Within r²SCAN+rVV10, the etch step *GaF2 + HF(g) → *GaF2-F + H (on 1 N) (HF splitting its H-F bond) on GaN(0001) at θ(F) = 0.75 ML with respect to top-layer Ga (periodic surface cell, 1.05 nm² in area) (remark: the polar slab has an unscreened field) is found to have an interatomic Ga-F distance in the activated complex (bond made by the reaction) of 1.89 angstrom, a F-H separation at the saddle point (bond broken in the reaction) of 1.12 angstrom and a lower bound on the imaginary-mode wavenumber of the transition state of 749 1/cm.